DFT results

SrCo<sub>2</sub>As<sub>2</sub> in I4/mmm / DFT-PBE / DOS near E<sub>F</sub> (about ±0.2 eV) 0.685 states/eV per atom / degree of spin polarisation around E<sub>F</sub> 29.22 % / highest spin moment of any atom 0.452 μ_B
Si3Ge2Sn in P3m1, -2% uniaxial strain along [1-100] / DFT-PBE / DOS near E<sub>F</sub> (about ±0.2 eV) 0.089 states/eV per atom / total energy per atom referenced to zero strain 3.119 meV/atom / σ (uniaxial, tension positive) -1.907 GPa
ordered Sn<sub>0.1</sub>Si<sub>0.4</sub>Ge<sub>0.5</sub> in R3m, -2.25% (0001) biaxial strain / DFT-PBEsol / DOS near E<sub>F</sub> (about ±0.2 eV) 0.098 states/eV per atom / total energy per atom referenced to zero strain 12.26 meV/atom / average in-plane normal stress (+ tensile, − compressive) -3.783 GPa
CoFe in R-3m / DFT (LDA) / DOS near E<sub>F</sub> (about ±0.2 eV) 1.522 states/eV per atom / Fermi velocity averaged over the Fermi surface 2.653 10⁵ m/s / degree of spin polarisation around E<sub>F</sub> -6.92 % / highest spin moment of any atom 2.079 μ_B; vs experimental value: CoFe (ordered CsCl type, Pm-3m): ordered moment 3.05 μB (for Fe, approximate)
RuWNiAl in F-43m, using the RuCoNiAl cell parameters / WC / DOS near E<sub>F</sub> (about ±0.2 eV) 0.667 states/eV per atom / Fermi velocity averaged over the Fermi surface 3.249 10⁵ m/s / highest spin moment of any atom 0.000 μ_B
ordered Sn<sub>0.5</sub>Si<sub>1.5</sub>GeC in Cmm2, at 5 GPa / DFT-PBEsol / DOS near E<sub>F</sub> (about ±0.2 eV) 0.205 states/eV per atom
Mg<sub>3</sub>Lu in Pm-3m / PBE+U / DOS near E<sub>F</sub> (about ±0.2 eV) 0.782 states/eV per atom / Fermi velocity averaged over the Fermi surface 5.421 10⁵ m/s / G<sub>H</sub> 15.57 GPa / Hill-averaged Young's modulus 41.42 GPa / elastic constant C<sub>11</sub> 44.48 GPa / elastic constant C<sub>12</sub> 38.83 GPa
Mn<sub>2</sub>Ir<sub>4</sub>HgGe in R-3m / DFT-PBE / DOS near E<sub>F</sub> (about ±0.2 eV) 0.598 states/eV per atom / degree of spin polarisation around E<sub>F</sub> 86.78 % / highest spin moment of any atom 3.461 μ_B
CuFeI<sub>4</sub> in Cm, -4.5% (001) biaxial strain / DFT (LDA) / DOS near E<sub>F</sub> (about ±0.2 eV) 1.067 states/eV per atom / degree of spin polarisation around E<sub>F</sub> -32.59 % / highest spin moment of any atom 3.184 μ_B
FeCoO4, sheet, +3% biaxial strain in its plane / DFT-PBE / DOS near E<sub>F</sub> (about ±0.2 eV) 0.558 states/eV per atom / degree of spin polarisation around E<sub>F</sub> -84.62 % / highest spin moment of any atom 1.986 μ_B
Fe2CoPd3Ni2 in Pmmm, +1.5% biaxial strain in the (100) plane / DFT (LDA) (remark: doubtful) / DOS near E<sub>F</sub> (about ±0.2 eV) 0.709 states/eV per atom
CaLa<sub>2</sub>Ti in P-3m1 / DFT-PBE / DOS near E<sub>F</sub> (about ±0.2 eV) 1.508 states/eV per atom / Fermi velocity averaged over the Fermi surface 2.270 10⁵ m/s
NbReS<sub>3</sub>Te in P3m1 / DFT-r2SCAN / DOS near E<sub>F</sub> (about ±0.2 eV) 0.591 states/eV per atom
ordered Hf<sub>0.75</sub>Ti<sub>0.25</sub>N in Pmm2, -2.25% axial strain along [001] at fixed cross-section / DFT-r2SCAN (remark: doubtful) / DOS near E<sub>F</sub> (about ±0.2 eV) 0.281 states/eV per atom
Co<sub>2</sub>SSb<sub>2</sub>O in Pm, +1.5% (010) biaxial strain / DFT (LDA) (remark: doubtful) / DOS near E<sub>F</sub> (about ±0.2 eV) 0.272 states/eV per atom
AuInSe2 in P3m1 / DFT-PBE / DOS near E<sub>F</sub> (about ±0.2 eV) 0.191 states/eV per atom / Fermi velocity averaged over the Fermi surface 3.781 10⁵ m/s